Task: estimate the DFT-HSE06 result for a scandium atom occupying a hafnium lattice site (Sc$_{Hf}$) in Hf$_{2}$V$_{3}$Fe intermetallic in R-3m (1-in-8 replacement) (remark: doubtful: it includes the strain energy of another functional's geometry).
Answer: ΔE$_{sub}$ 0.78 eV

Q: What does DFT-PBEsol give for In$_{4}$HgSb$_{4}$Se in Cm?
A: The V/N is 33.7 A^3/atom.

Task: estimate the BEEF-vdW result for a neutral Mg vacancy (site 3 of 3) in SrMg6Ga2 in P4/mmm (36-atom cell).
Answer: electronic density of states near the Fermi level (within about 0.4 eV) 0.428 states/eV per atom

Q: What does DFT-PBEsol give for Fe$_{2}$CoPd$_{8}$ intermetallic in C2/m?
A: The a-axis length is 13.75 Å, the cell length b is 3.812 Å, the lattice parameter c is 5.974 Å, the mass density is 11.20 g/cm3, the ⟨d$_{NN}$⟩ is 2.618 Å and the angle β between the conventional lattice vectors a and c is 104.6 °.

Q: What does SevenNet-0 (machine-learned potential) give for a zirconium atom occupying an yttrium lattice site (ZrY) (17-fold site) in Y$_{3}$Ag$_{3}$Ga$_{8}$ intermetallic in C2/m (1-in-6 replacement)?
A: The ΔE$_{sub}$ is 0.78 eV.

Task: estimate the DFT-PBEsol result for a neutral Ba vacancy (site 1 of 2) in LiBa3Ru2O9 in P-3m1 (30-atom cell, from the pure elements).
Answer: ΔE$_{f}$ 7.29 eV

Q: What does SevenNet-l3i5 (machine-learned potential) give for gold oxide (Au$_{3}$O$_{4}$) in P2$_{1}$/c?
A: The lowest ω$_{opt}$(Γ) (< 0 if imaginary) is 50.81 cm^-1.

Q: What does DFT-PBEsol give for a (100) slab of U$_{2}$Pt$_{2}$In intermetallic in P4/mbm (film 3.8 angstroms in thickness) (remark: not the ground state)?
A: The net magnetic moment μ is 1.09 μB per atom.